Computed values

hydroxylated α-cristobalite SiO2(101) (single silanols, 4.9 OH/nm²), Cl atom (bonded to Mo; accepting an H bond from O; one of 4 alike) of intact adsorbed MoCl5, surface concentration Γ = 0.61 nm⁻² by r²SCAN ΔSCF on r²SCAN+rVV10 geometries (remark: its lab check passed, but had no case like this) => binding energy E_b of the chlorine 2p3/2 level with respect to the vacuum level of the surface without adsorbates (calibrated to one measured line) 204.51 eV
AlN(0001) surface with 3/4 of the topmost Al atoms terminated by OH and the remaining 1/4 by H2O, Cl atom (bonded to Si; accepting 2 H bonds from O; one of 2 alike) of intact adsorbed SiCl4, surface concentration Γ = 1.00 nm⁻² by r²SCAN ΔSCF on r²SCAN+rVV10 geometries (remark: its lab check passed, but had no case like this; the slab has an unscreened polarization field; the surface is metastable, as it has a lower form; partly dissociated, with a bond stretched by over 18%; the slab's own field lowers the top's lines by roughly 0.55 eV against the substrate's; a bond of the surface opens) => binding energy E_b of the chlorine 2p3/2 level with respect to the vacuum level of the surface without adsorbates (calibrated to one measured line) 203.32 eV
clean Mo(110) surface, Cl atom (bonded to Al, and to Mo of the surface) of intact adsorbed AlMeCl2, surface concentration Γ = 0.89 nm⁻² by r²SCAN ΔSCF on r²SCAN+rVV10 geometries (remark: its lab check passed, but had no case like this; at best metastable, as a reacted form is lower) => Cl 2p3/2 core-level binding energy relative to E_F (calibrated against one experimental peak) 198.95 eV
bare diamond(100), with symmetric dimers (2×1), Cl atom (bonded to Mo) of intact adsorbed MoO2Cl2, surface concentration Γ = 0.99 nm⁻² by r²SCAN ΔSCF on r²SCAN+rVV10 geometries (remark: its lab check passed, but had no case like this; partly dissociated, with a bond stretched by over 18%) => binding energy E_b of the chlorine 2p3/2 level with respect to the vacuum level of the surface without adsorbates (calibrated to one measured line) 203.53 eV
bare bixbyite In2O3(111), Cl atom (bonded to Mo) of intact adsorbed MoO2Cl2, coverage 0.56 per nm² by r²SCAN ΔSCF on r²SCAN+rVV10 geometries (remark: its lab check passed, but had no case like this; at best metastable, as a reacted form is lower; less sure, as electrons probably drifted into a level that the hole pulls down) => binding energy E_b of the chlorine 2p3/2 level with respect to the vacuum level of the surface without adsorbates (calibrated to one measured line) 204.23 eV
bare zinc-blende ZnS(110), Cl atom (bonded to 3 Zn of the surface) of reacted SiCl4 (split into Cl3Si (on S and Zn) and Cl (on Zn)), surface concentration Γ = 0.82 nm⁻² by PBEsol ΔSCF on r²SCAN+rVV10 geometries (remark: its lab check passed, but had no case like this; other products may be lower) => binding energy E_b of the chlorine 2p3/2 level with respect to the vacuum level of the surface without adsorbates (calibrated to one measured line) 204.65 eV
CoSi2(111) (bare, Si-Co-Si termination), Cl atom (in Cl2Ga; bonded to Ga) of reacted GaCl3 (split into Cl2Ga (on Co and Si) and Cl (on Co and Si)), surface concentration Γ = 0.91 nm⁻² by RPBE ΔSCF on r²SCAN+rVV10 geometries (remark: its lab check passed, but had no case like this; other products may be lower) => Cl 2p3/2 core-level binding energy relative to E_F (calibrated against one experimental peak) 198.69 eV
Si(100)-(2×1), with one NH2 and one H on each dimer, and every NH2 on the same side of the row, Cl atom (bonded to Si; Cl-Si 2.13 Å) of intact adsorbed SiCl4, coverage 0.85 per nm² by r²SCAN ΔSCF on r²SCAN+rVV10 geometries (remark: its lab check passed, but had no case like this) => binding energy E_b of the chlorine 2p3/2 level with respect to the vacuum level of the surface without adsorbates (calibrated to one measured line) 203.16 eV
(0001)-oriented β-Si3N4 with 6.0 F per nm² and 6.0 NH per nm², Cl atom (bonded to Al; one of 3 alike) of intact adsorbed AlCl3, surface concentration Γ = 0.67 nm⁻² by r²SCAN ΔSCF on r²SCAN+rVV10 geometries (remark: its lab check passed, but had no case like this) => binding energy E_b of the chlorine 2p3/2 level with respect to the vacuum level of the surface without adsorbates (calibrated to one measured line) 204.62 eV
bare anatase TiO2(101), Cl atom (bonded to Mo; one of 2 alike) of intact adsorbed MoOCl4, coverage 0.86 per nm² by PBEsol ΔSCF on r²SCAN+rVV10 geometries (remark: its lab check passed, but had no case like this; partly dissociated, with a bond stretched by over 18%; at best metastable, as a reacted form is lower; less sure, as electrons probably drifted into a level that the hole pulls down) => binding energy E_b of the chlorine 2p3/2 level with respect to the vacuum level of the surface without adsorbates (calibrated to one measured line) 203.96 eV
bare C54-TiSi2(001), Cl atom (in Cl3W; bonded to W, and to Ti of the surface; one of 2 alike) of reacted WCl6 (split into Cl3W (on Si and Ti) and 3 × Cl (on Ti)), coverage 0.64 per nm² by RPBE ΔSCF on r²SCAN+rVV10 geometries (remark: its lab check passed, but had no case like this; the thin slab distorts; the surface is metastable, as it has a lower form; other products may be lower) => Cl 2p3/2 core-level binding energy relative to E_F (calibrated against one experimental peak) 199.09 eV
bare TiN(100), Cl atom (bonded to Ga, and to Ti of the surface) of intact adsorbed GaCl3, coverage 0.86 per nm² by PBEsol ΔSCF on r²SCAN+rVV10 geometries (remark: its lab check passed, but had no case like this; partly dissociated, with a bond stretched by over 18%; at best metastable, as a reacted form is lower) => Cl 2p3/2 core-level binding energy relative to E_F (calibrated against one experimental peak) 198.43 eV